DFT results

When Hg$_4$Au (I4/mmm) is calculated with HSE06 hybrid DFT, the computed band gap is 0.00 eV.